Calculated properties

Crystal & Space group & Method & Result \\
\hline
C5H10Ag2N4S2 & P2/c & r2SCAN+rVV10 & monolayer thickness t (top to bottom atomic plane) 6.28 Å; bulk layer spacing d 6.37 Å; closest interlayer contact distance 2.25 Å \\
La₃C₂ & P3̄m1, no. 164 & r2SCAN+rVV10 & monolayer thickness t (top to bottom atomic plane) 6.03 Å; monolayer strain on release from the crystal -0.4 %; bulk layer spacing d 10.13 Å; closest interlayer contact distance 4.67 Å \\
AsP & C2/m & r2SCAN+rVV10 & monolayer thickness t (top to bottom atomic plane) 1.44 Å; monolayer strain on release from the crystal -0.4 %; bulk layer spacing d 4.63 Å; closest interlayer contact distance 3.76 Å \\
C₂₀H₁₂FeN₈Pd & P1̄, no. 2 & r2SCAN+rVV10 & monolayer thickness t (top to bottom atomic plane) 14.37 Å; bulk layer spacing d 9.06 Å; closest interlayer contact distance 2.58 Å \\
MnH₂C₆O₄S & C2/c, no. 15 & r2SCAN+rVV10 & monolayer thickness t (top to bottom atomic plane) 11.16 Å; bulk layer spacing d 13.13 Å; closest interlayer contact distance 3.19 Å \\
CoSrGe & P4/nmm, no. 129 & r2SCAN+rVV10 & monolayer thickness t (top to bottom atomic plane) 5.12 Å; bulk layer spacing d 8.78 Å; closest interlayer contact distance 4.52 Å \\
Sr2Cu2Al & R-3m & r2SCAN+rVV10 & monolayer thickness t (top to bottom atomic plane) 5.02 Å; monolayer strain on release from the crystal 0.7 %; bulk layer spacing d 9.20 Å; closest interlayer contact distance 4.04 Å \\
SbOF & Pbca, no. 61 & r2SCAN+rVV10 & monolayer thickness t (top to bottom atomic plane) 5.17 Å; bulk layer spacing d 6.09 Å; closest interlayer contact distance 2.78 Å \\
MnPSe₃ & R3̄, no. 148 & r2SCAN+rVV10 & monolayer thickness t (top to bottom atomic plane) 3.40 Å; monolayer strain on release from the crystal 0.0 %; bulk layer spacing d 6.69 Å; closest interlayer contact distance 3.91 Å \\
Na₂Mg(SO₃)₂·2H₂O & P1̄, no. 2 & r2SCAN+rVV10 & monolayer thickness t (top to bottom atomic plane) 5.22 Å; bulk layer spacing d 6.57 Å; closest interlayer contact distance 1.68 Å \\
Ge₃As₂P & C2/m, no. 12 & r2SCAN+rVV10 & monolayer thickness t (top to bottom atomic plane) 5.08 Å; bulk layer spacing d 6.76 Å; closest interlayer contact distance 3.45 Å \\
C₁₄H₁₄MnN₁₀ & P1̄, no. 2 & r2SCAN+rVV10 & monolayer thickness t (top to bottom atomic plane) 9.17 Å; bulk layer spacing d 7.97 Å; closest interlayer contact distance 2.35 Å \\